| Crystal | System | Theory | Remark | Result |
|---|---|---|---|---|
| C15 yttrium dialuminide | neutral missing aluminum atom, 48-atom host supercell | r2SCAN+D3(BJ)-ATM | doubtful: the average over energy may be far from the value at the Fermi level itself, and can even change the other way | electronic density of states near the Fermi level (within about 0.4 eV) 0.501 states/eV per atom |
| HfTiSe4 | 2D sheet | AM05 | doubtful | WF 5.23 eV |